crystal  space group  system  functional  remark  total magnetic moment per atom [Bohr magnetons per atom]
PdNi4  #71  -  HSE06  doubtful: the cell isn't fully relaxed  0.74
InRh2Pu2  #127  (100) surface, thickness t = 3.7 Å  optB86b-vdW+SOC  -  1.93
Ni4Co4Mn  #139  (100) surface, thickness t = 7.4 Å  r²SCAN  -  1.59
VNb3Te8  #166  -  rVV10  not the ground state  0.19
NiPtCo3Fe5  #99  (110) surface, thickness t = 5.8 Å  HSE06  -  2.24
NiAgRb2F6  #225  (110) surface, thickness t = 5.9 Å  r²SCAN  -  0.10
O3-CoNaO2  -  (11-20) surface, thickness t = 4.3 Å  HSE06  -  0.67
AlCr4Te8  #216  (001) surface, thickness t = 16.6 Å  HSE06  -  0.86
CoTeO3  Pnma  (100) surface, 12.0 Å film  PBEsol  not the ground state  0.60
AlMn2Si  #139  (100) surface, thickness t = 5.6 Å  SOGGA  -  1.45
InMnCsCl6  #149  (11-20) surface, thickness t = 6.5 Å  optB88-vdW  -  0.56
WTi2O6  -  (10-10) film, about 13 Å thick (on the ordered crystal's own axes), with Mo for the outermost Ti  PBEsol  -  0.01